Simulation summary

Calculations on tetragonal ordered W0.5Mo0.5Al [P4mm] with PET-OMAD-S (machine-learned potential) yield a mean atomic volume of 15.1 Å³ per atom.

With BEEF-vdW, we obtain for the V_Ru^{×} defect in tetragonal TaRuCo2 [I4/mmm] (32-atom cell, chemical potentials of the pure elements) (remark: doubtful: it includes the strain energy of another functional's geometry) a defect formation energy of 1.86 eV.